DFT results

With ωB97X-D3(BJ), we obtain for gaseous Si(allyl)Cl3⁻ (doublet, anion of: (allyl)trichlorosilane) a smallest Cl-Si-allyl angle of 88 degrees and a largest Cl-Si-allyl angle of 128 degrees.